According to DFT-LDA, In on the Sn site (In(Sn)) (next to 6 S) in ZrSnS2Te2 (space group P3m1, trigonal) (1 in 8) (remark: doubtful: it includes the strain energy of another functional's geometry) has a substitutional energy of -0.37 eV.
According to BLYP, Hf substituting for Ba in Ruddlesden-Popper Ba2ZrO4 (space group I4/mmm) (1 in 10) (remark: doubtful: it includes the strain energy of another functional's geometry) has a substitutional energy of 3.34 eV.
According to MACE-MPA-0 (machine-learned potential), Te substituting for Bi in CaCuBi (space group P63mc) (1 in 8) has a substitutional energy of -0.81 eV.
At the rev-vdW-DF2 level, Fe on the Ga site (Fe(Ga)) in beta-GaSe (1 in 16) (remark: doubtful: it includes the strain energy of another functional's geometry) shows a substitutional energy of 2.02 eV.
According to hybrid DFT (HSE06), P substituting for Ge in Rb2CdGe (space group Cmcm) (1 in 8) (remark: doubtful) has a substitutional energy of -0.39 eV.
According to MACE-MPA-0 (machine-learned potential), Pd on the In site (Pd(In)) in zinc-blende InP (1 in 16) has a substitutional energy of 0.66 eV.
At the hybrid DFT (HSE06) level, Zn substituting for Cd in CsMg2Cd2As3 (space group Pmmm) (1 in 8) (remark: doubtful: it includes the strain energy of another functional's geometry) shows a substitutional energy of -0.17 eV.
At the DFT (PBEsol) level, Sn on the Sb site (Sn(Sb)) in CrSbSe3 (space group Pnma, orthorhombic) (1 in 8) shows a substitutional energy of -0.21 eV.
According to DFT (r2SCAN), Ti on the Y site (Ti(Y)) (site 2 of 4) in Y6PdNi intermetallic (space group Pmc2_1, orthorhombic) (1 in 24) (remark: doubtful: the cells may be in different spin or electronic states, so their differences needn't come from the stated change) has a substitutional energy of 0.85 eV.
According to DFT (r2SCAN), Na on the Sr site (Na(Sr)) in Sr2Zn4AlSn3 intermetallic (space group P-4m2, tetragonal) (1 in 8) has a substitutional energy of 1.57 eV.
At the DFT (r2SCAN) level, O on the N site (O(N)) (next to 2 Ge and 2 Si) in SnGe2Si3N8 (space group Imm2, orthorhombic) (1 in 16) shows a substitutional energy of -0.47 eV.
At the hybrid DFT (HSE06) level, P on the N site (P(N)) in Sr2N2I (space group C2/c, monoclinic) (1 in 12) (remark: doubtful: the cells may differ in a second way, such as a distortion that only some of them made, so their differences needn't come from the stated change) shows a substitutional energy of -0.31 eV.
At the DFT (PBEsol) level, Sr on the Ba site (Sr(Ba)) in K2NiF4-type Ba2SnO4 (1 in 10) shows a substitutional energy of 0.06 eV.
At the vdW-DF-cx level, Ga substituting for Co (next to 1 Cu, 1 In and 6 Sb) in In3Cu2Co2Sb3 (space group P3m1) (1 in 6) (remark: doubtful: it includes the strain energy of another functional's geometry) shows a substitutional energy of 0.45 eV.
According to DFT (r2SCAN), As on the O site (As(O)) in cubic ReO3 (1 in 24) (remark: doubtful) has a substitutional energy of 4.95 eV.
According to TM, As substituting for S (site 2 of 3) in a sheet of HfPt2S3Se3 (1 in 9) (remark: doubtful: it includes the strain energy of another functional's geometry) has a substitutional energy of 0.52 eV.
According to PET-MAD-S 1.6 (machine-learned potential), H on the N site (H(N)) in epsilon-TaN (space group P-62m, hexagonal) (1 in 18) has a substitutional energy of 2.86 eV.
At the PET-OMAD-S (machine-learned potential) level, Pd on the Mg site (Pd(Mg)) in chalcopyrite MgGeP2 (1 in 8) shows a substitutional energy of 1.03 eV.
According to hybrid DFT (HSE06), Ga substituting for Si (next to 1 Mo, 5 Si, 2 V and 2 W) in V2WMoSi8 (space group P2/m) (1 in 16) (remark: doubtful: it includes the strain energy of another functional's geometry) has a substitutional energy of 1.01 eV.
According to hybrid DFT (HSE06), K on the Bi site (K(Bi)) (site 2 of 2) in rhombohedral BaBiO3 (1 in 8) has a substitutional energy of 1.23 eV.
At the DFT (r2SCAN) level, Ga substituting for Ir in Mo3Ir (space group Pm-3n) (1 in 8) shows a substitutional energy of -0.37 eV.
At the DFT (r2SCAN) level, Bi substituting for Te (site 1 of 3) in Pb8Se3Te5 (space group P2/m) (1 in 10) shows a substitutional energy of 1.70 eV.
According to DFT (r2SCAN), Sn on the Ni site (Sn(Ni)) in NiAl3 intermetallic (space group Pnma, orthorhombic) (1 in 8) (remark: doubtful) has a substitutional energy of 3.87 eV.
According to DFT (PBEsol), N substituting for P (site 3 of 4) in InGa7P8 (space group Amm2) (1 in 16) has a substitutional energy of 1.06 eV.
According to PET-OMat-S (machine-learned potential), Mg on the Pd site (Mg(Pd)) in PdNiGe (palladium nickel germanide) (space group P4/nmm, tetragonal) (1 in 8) has a substitutional energy of 0.68 eV.
At the optB88-vdW level, Pd on the Cu site (Pd(Cu)) (site 1 of 3) in AgCu3Al6 intermetallic (space group P3m1, trigonal) (1 in 12) (remark: doubtful: it includes the strain energy of another functional's geometry) shows a substitutional energy of -1.73 eV.
According to MACE-MPA-0 (machine-learned potential), Co on the Cr site (Co(Cr)) (site 2 of 2) in TiCrN2 (titanium chromium nitride) (space group P-3m1, trigonal) (1 in 12) (remark: not the ground state) has a substitutional energy of 1.28 eV.
According to r2SCAN+SOC, Zr on the Hf site (Zr(Hf)) in HfPd2Cu intermetallic (space group Pmmn, orthorhombic) (1 in 8) (remark: doubtful: it includes the strain energy of another functional's geometry) has a substitutional energy of 0.07 eV.
According to DFT (PBEsol), Nb on the Ti site (Nb(Ti)) in TiRuSi (titanium ruthenium silicide) (space group Pnma, orthorhombic) (1 in 8) has a substitutional energy of 0.43 eV.
According to r2SCAN+D3(BJ), Cu on the Sn site (Cu(Sn)) (site 2 of 5) in Sn7ZnO8 (tin zinc oxide) (space group Amm2, orthorhombic) (1 in 14) has a substitutional energy of 1.90 eV.
According to MACE-MPA-0 (machine-learned potential), Mg substituting for Mn in MnFeCo3Ni3 (space group Pmmm) (1 in 4) has a substitutional energy of 0.45 eV.
At the r2SCAN+rVV10 level, Pt substituting for Ni in Ti4Ni2O (space group Fd-3m) (1 in 8) shows a substitutional energy of -1.17 eV.